Simulation summary

Compound; Symmetry; Theory; a [Å]; Cell parameter along the b axis [Å]; Lattice constant c [Å]
orthorhombic Zn₄SSe₃; #38; DFT (r2SCAN); 3.957; 7.918; 11.19